Computed values

Calculations on potassium- and Nb-codoped perovskite CaTiO3 (2 K for Ca, 2 Nb for Ti, 8 f.u.) (single SQS, relaxed to zero stress) with HSE06 on r²SCAN+rVV10 geometries (remark: not checked against measurements; the perovskite cell's tilts and polarity may come from its cation order) yield a formation energy relative to 0.75 perovskite CaTiO3 + 0.25 perovskite KNbO3 of 104.7 meV per formula unit.